First-principles data

## Ra2MgF6 (space group I4/mmm)
r²SCAN results
a-axis lattice constant: 4.111 Å
cell parameter along the c axis: 16.78 Å

## AgCuSb(001) surface (space group I4/mmm), 12.6 Å slab
MACE-MPA-0 (machine-learned potential) results
surface formation energy: 0.33 J/m2

## niobium(II) sulfide (NbS) (space group P3m1), substitutional fluorine on the sulfur site (FS), 1 in every 18 substituted
GGA-PBEsol results
density of states within about 0.4 eV of the Fermi energy: 0.605 states/eV per atom

## HfSn2GeO8 (space group Cm), neutral hafnium-on-tin antisite (HfSn) (site 1 of 2), 36 atoms per supercell, pure elements as reference
LDA results
remark: doubtful: it includes the strain energy of another functional's geometry
defect formation enthalpy ΔHf: -5.62 eV

## huntite-type YAl3B4O12, substitutional germanium on the boron site (GeB) (site 1 of 2), 1 in every 8 substituted
r²SCAN results
net μ_spin per cell: 1 μB

## TiNiGe2(100) surface (space group P4/nmm), 7.4 Å slab
HSE results
work function Φ: 4.36 eV

## Y5AgCu2 (space group I4/mcm)
OFR2 results
density of states within about 0.4 eV of the Fermi energy: 1.197 states/eV per atom

## NbMo2ReTe8 (space group Pmm2), substitutional selenium on the tellurium site (SeTe) (site 4 of 4), 1 in every 32 substituted
optB88-vdW results
calculated widest band gap in the vicinity of the Fermi level: 0.581 eV
calculated electronic gap between occupied and empty levels: 0.581 eV

## MgZr2Rh (space group P4mm)
GGA-PBEsol results
second-order elastic constant C13: 71.31 GPa
second-order elastic constant C33: 123.4 GPa
second-order elastic constant C44: 69.34 GPa
Poisson's ratio (Hill): 0.271
polycrystalline P-wave velocity: 5.045 km/s
vt (polycrystal): 2.830 km/s

## NiBi3 (space group Pnma), (010) surface, 6.1 Å film
HSE results
remark: doubtful: it includes the strain energy of another functional's geometry
surface formation energy: 0.46 J/m2

## La2YCu3O6 (space group C2/m)
GGA-PBEsol results
shortest interatomic distance d_min: 1.795 Å

## SrAgCuGe2 (space group I-4m2), neutral interstitial silver (Ag_i), supercell of 25 atoms
optB86b-vdW results
density of states within about 0.4 eV of the Fermi energy: 0.309 states/eV per atom

## Mo3VS6Se2 (space group Cm), neutral Mo vacancy (next to 2 S and 4 Se), 24-atom cell, from the pure elements
SevenNet-l3i5 (machine-learned potential) results
remark: doubtful: it includes the strain energy of another functional's geometry
defect formation enthalpy ΔHf: 4.16 eV

## RaGa2SiSe6 (space group P1), neutral copper interstitial defect (Cu_i), 30 atoms per supercell, pure elements as reference
HSE results
remark: doubtful: it includes the strain energy of another functional's geometry
defect formation enthalpy ΔHf: 2.14 eV

## CsPbInBr5Cl (space group P1)
HSE results
calculated E_gap: 3.66 eV

## Au2ZnAt4 (space group P-42m), substitutional mercury on the gold site (HgAu), 1 in every 8 substituted
HSE results
calculated electronic gap between occupied and empty levels: 0.000 eV

## Pd3S8 (space group R-3), neutral interstitial palladium (Pd_i), 33-atom host supercell, S-rich regime
MACE-MPA-0 (machine-learned potential) results
defect formation enthalpy ΔHf: -0.29 eV

## Pb3SSe2 (space group P-1), substitutional arsenic on the selenium site (AsSe) (site 1 of 2), 1 in every 8 substituted
r²SCAN results
remark: doubtful
substitutional energy: 1.64 eV

## HfZr3MoC5 (space group R3m), substitutional oxygen on the carbon site (OC) (site 3 of 5), 1 in every 15 substituted
PBEsol+DMFT results
highest long-lived on-site d-electron moment in the paramagnetic (PM) phase: 0.070 μB
largest instantaneous d-electron local moment: 1.749 μB

## HfNbN2 (space group P-6m2), substitutional tantalum on the niobium site (TaNb) (site 1 of 2), 1 in every 12 substituted
PET-OMat-S (machine-learned potential) results
substitutional energy: -0.11 eV

## zinc tantalate (ZnTa2O6) (space group P42/mnm), substitutional carbon on the oxygen site (CO) (site 1 of 2), 1 in every 24 substituted
HSE results
a-axis lattice constant: 4.759 Å
cell parameter along the c axis: 9.237 Å
average distance from the dopant site to its 3 nearest neighbors: 2.143 Å
change in average atomic volume: 1.117 %

## Ca4Zr3TaN8 (space group R-3m), substitutional hafnium on the zirconium site (HfZr), 1 in every 6 substituted
r²SCAN results
a-axis lattice constant: 6.533 Å
cell parameter along the c axis: 16.72 Å
average distance from the dopant site to its 6 nearest neighbors: 2.234 Å
change in average atomic volume: -0.263 %

## L12 FePd3, substitutional bismuth on the iron site (BiFe), 1 in every 8 substituted
SevenNet-0 (machine-learned potential) results
substitutional energy: -0.58 eV

## Mn2VCo6Ge3 (space group Immm)
r²SCAN results
calculated E_gap: 0.00 eV

## Ti5WZn2(100) surface (space group I4/mmm), 4.5 Å slab
GGA-PBEsol results
work function Φ: 4.27 eV

## wurtzite gallium monophosphide (space group P63mc), substitutional rhodium on the gallium site (RhGa), 1 in every 18 substituted
PBEsol+DMFT results
highest long-lived on-site d-electron moment in the paramagnetic (PM) phase: 0.188 μB
largest instantaneous d-electron local moment: 1.157 μB

## K2CdSnS4(100) surface (space group C2), 14.2 Å slab
HISS results
CBM depth below vacuum: 3.37 eV

## Sb2STe2 (space group P2/m), nanosheet, layer count 2
rev-vdW-DF2 results
remark: doubtful: differences from other cells or methods may come from unequal k-meshes, smearings or other settings
cleavage energy: 0.33 J/m2

## CaLaNiCu(110) surface (space group Amm2), 7.1 Å slab
HSE results
density of states within about 0.2 eV of the Fermi energy: 0.473 states/eV per atom

## CdHg4SSe4(100) surface (space group I-4m2), 8.6 Å slab
GGA-PBEsol results
CBM depth below vacuum: 4.73 eV

## SrAlInGe2O8 (space group P3)
HLE17 results
CBM effective mass: 0.54 m_0

## Y3Ni(110) surface (space group Pnma), 8.3 Å slab
r²SCAN results
work function Φ: 3.23 eV